intermetallic MoRu<sub>11</sub> [R32, No. 155] was studied in PET-OMAD-S (machine-learned potential), where its B<sub>0</sub> equals 320 GPa.
Sb<sub>5</sub>As<sub>3</sub> [Cm, No. 8] was studied in PET-MAD-S 1.6 (machine-learned potential) (remark: doubtful: it relaxed to a cell whose proportions differ from the given one's by over 8%), where its B<sub>0</sub> equals 24 GPa.